First-principles data

Formula  Symmetry  Functional  Mixing enthalpy with respect to Fm-3m LaN and Fm-3m YN [meV per atom]
LaY3N4  Pm-3m  PET-OMat-S (machine-learned potential)  66.19